DFT results

r2SCAN meta-GGA gives tetragonal IrO₆Sr₂Zn (space group I4/m, tetragonal) a bulk elastic modulus of 150 GPa.